the gas-phase dissociation ZnMe2(PH3) → ZnMe(PH3) + CH3
functional: CCSD(T)//ωB97X-D3(BJ)
remark: not checked against measurements
bond dissociation energy at 0 K: 3.24 eV

gas-phase silylation Ru(EtCp)(dmpd) + SiH4 → Ru(SiH3)(dmpd) + EtCpH, EtCpH: 1-ethylcyclopentadiene, dmpd: 2,4-dimethylpentadienyl
functional: r2SCAN-D4//ωB97X-D3(BJ)
remark: not checked against measurements
reaction enthalpy at 298 K: 252.8 kJ/mol

monoclinic HfO2 [P21/c], C on O's site, charge -2, at a 4-fold site of O, C1 symmetry, local vibrational mode: the only one
functional: HSE06 at r2SCAN's lattice
remark: its lab check passed, but had no case like this; may lie within the host's longitudinal optical band
harmonic wavenumber: 863 cm-1

Al/Sc-terminated Al3Sc(111) with one Al atom 4.9 Å below the surface replaced by Ir
functional: BEEF-vdW on rescaled rev-vdW-DF2 geometries
remark: the same calculation in rev-vdW-DF2 missed its lab check on pure metals
substitution energy (Ir taken from solid Ir, Al returned to solid Al): -0.94 eV

IrF(ads) → Ir(ads) + F(ads) on Si-covered Ir(111) (16.5 Si atoms/nm²), A = 1.03 nm²
functional: optB88-vdW//rev-vdW-DF2
remark: the same calculation in rev-vdW-DF2 missed its lab check on clean surfaces' barriers; the surface itself rearranges; the layer rearranges into a lower form than its reference; the layer has a lower arrangement that the search missed; the barrier may be far too high, as the path may not begin at the reactant's lowest pose; counts from the reactant's rearranged layer; the top may be too high, as its layer is in a higher form than the reactant's; the layer is metastable
activation barrier from the adsorbed reactant: 0.66 eV

gaseous dichlorodimethylsilane (SiMe2Cl2), Cl atom (bonded to Si; one of 2 alike), isolated molecule
functional: RPBE ΔSCF on r2SCAN+rVV10 geometries
core-level Cl 2p3/2 binding energy (from the vacuum level, calibrated to one measured line): 205.74 eV
core-level Cl 2p3/2 binding-energy shift (relative to Cl bonded to H in gaseous HCl): -1.65 eV

a-InGaZnO (In:Ga:Zn = 3:1:2), O atom (bonded to 4 In at 2.15 to 2.30 Å), sample 4, generated by quenching, no defect introduced
functional: r2SCAN with semicore states
remark: such values missed their lab check; a learned potential made the glass
quadrupole coupling C_Q of ¹⁷O: -1.60 MHz

gaseous SnH2(OH), name: dihydrido(hydroxo)tin
functional: ωB97X-D3(BJ)
shortest Sn-H distance (center to ligand): 1.715 Å
longest Sn-H distance (center to ligand): 1.727 Å
Sn-O distance: 1.975 Å
H-Sn-H angle: 112 degrees
smallest H-Sn-O angle: 102 degrees
largest H-Sn-O angle: 107 degrees

gaseous Sb(SiH3)⁺, cation of: (silyl)antimony
functional: ωB97M-V//ωB97X-D3(BJ)
ground-state spin multiplicity: 2

gas-phase ion-pair formation e⁻ + Rh(acac)(cod) → Rh(acac)⁻ + cod⁺ + e⁻, acac: acetylacetonato, cod: 1,5-cyclooctadiene
functional: r2SCAN-D4//ωB97X-D3(BJ)
remark: not checked against measurements; the double hybrid and the other functionals disagree; a ground state's spin is unsure
thermochemical threshold energy at 0 K: 11.66 eV

oxidation of the Si–Si bond in the silicon cluster model SiH(SiH3)2-SiH3 by HO2⁻ in aqueous solution, stepwise oxidative pathway, 1 M etchant, 3 added explicit waters
functional: r2SCAN-D4/SMD//B3LYP-D4
remark: this method missed its lab check
Gibbs energy of the reactant complex relative to the separated reactants (25 °C): 24.1 kJ/mol
Gibbs energy of the first transition state relative to the separated reactants (Si-O forms, 25 °C): 30.6 kJ/mol
Gibbs energy of the intermediate relative to the separated reactants (with the bond whole, 25 °C): 13.1 kJ/mol
Gibbs energy of the second transition state relative to the separated reactants (Si-O forms, Si-Si breaks, O-O breaks and H transfer, 25 °C): 16.7 kJ/mol
Gibbs energy of the product complex relative to the separated reactants (25 °C): -473.6 kJ/mol

Ru (0001), bare, reaction HfCp(NMe2)3 → C11H22HfN3* + H* (by C-H scission; HfCp(NMe2)3 = (cyclopentadienyl)tris(dimethylamido)hafnium) at a full inhibitor layer of 3-hexyne (bound by hexyne → C6H9* + ½ H2; 3.2 per nm²), supercell area of 1.57 nm²
functional: r2SCAN+rVV10
reacting C-H distance at the transition state: 1.83 Å
reacting H-Ru distance at the transition state: 1.83 Å
reacting C-Ru distance at the transition state: 3.16 Å

electron-induced heterolytic cleavage of gas-phase IF into the I cation and the F anion
functional: CCSD(T)//ωB97X-D3(BJ)
remark: not checked against measurements
thermochemical threshold energy at 0 K: 9.62 eV

[Sb(C2H3O2)(OH)2(H2O)](aq), seesaw, singlet, ligand bound by 1 carboxyl O; ligand, in any protonation state: acetate
functional: ωB97M-V/SMD//B3LYP-D4 with no outer waters
HOMO energy: -9.760 eV
LUMO energy (may be a diffuse state): 0.794 eV
continuum solvation energy: -121.3 kJ/mol
dipole moment: 8.35 D

clean β-Si3N4(0001) surface, N atom (bonded to H and 2 C, and to Si of the surface; donating an H bond to N) of intact adsorbed HNMe2, coverage 0.67 × 10¹⁴ cm⁻²
functional: r2SCAN+rVV10
remark: the surface is metastable, as it has a lower form
bond length N-H: 1.05 Å
bond length N-C: 1.49 Å
bond length N-Si (to the surface): 1.88 Å
hydrogen-bond length from H to its acceptor (donated to N): 1.75 Å
height above the adsorbate-free surface's top heavy atom: 1.3 Å

alpha-quartz GeO2 [P3121, trigonal], Mg-for-Ge substitution (MgGe)
functional: r2SCAN meta-GGA
remark: this charge state isn't settled
Bader charge of the Mg atom (defect charge +4): 1.79 e
Bader charge of the Mg atom (defect charge +3): 1.76 e
Bader charge of the Mg atom (defect charge -2): 1.75 e